Computed values

When a (001)-oriented film of RbNaMgO2 (~9 Å thick, indexed on the ordered crystal's axes, outermost Rb replaced by Cs) is calculated with LDA, the ionisation energy is 3.22 eV.